Simulation summary

When a free-standing Hf0.5Zr0.5O2 slab (parent phase: monoclinic P21/c, orientation: (001), cation layers: 6) (Hf/Zr in alternate layers, double-sided adsorption, 4 H2O per side, cell area 27 Å²) is calculated with HSE06 on r2SCAN+rVV10 geometries (remark: this method missed its lab check; some molecules are loosely bound and turn easily; sensitive to the arrangement of H; the k-mesh can miss a band edge), the ionization energy from the bulk VBM at the surface with the higher vacuum level is 7.50 eV and the ionization energy from the bulk VBM at the surface with the lower vacuum level is 6.04 eV.
We ran HSE06 on r2SCAN+rVV10 geometries on an unsupported 8-cation-layer (101) slab cleaved from ferroelectric o-HfO2 (Pca21) (top and bottom surfaces each with 1 NH replacing oxygen per 36 Å² cell, polar direction c) (remark: not checked against measurements; it may have no barrier to the lower form; sensitive to the arrangement of H; only metastable; the k-mesh can miss a band edge) and found that its ionization potential of the positively poled surface is 4.94 eV, its IP (P⁻ surface) is 6.89 eV, its depth of the conduction band minimum below the vacuum level of the positive polar face is 1.44 eV, its E_vac − E_CBM at the negative polar face is 3.39 eV and its calculated bandgap (counting any surface states) is 3.50 eV.
We ran r2SCAN+rVV10 on a free-standing (111) film of 5 cation layers cut from monoclinic (P21/c) ZrO2 (with 1 HF taken up on each face per 49 Å² cell) (remark: not checked against measurements; sensitive to the arrangement of H; the k-mesh can miss a band edge) and found that its IP (average of both sides) is 7.60 eV, its χ (mean of both faces) is 3.31 eV and its calculated bandgap (counting any surface states) is 4.29 eV.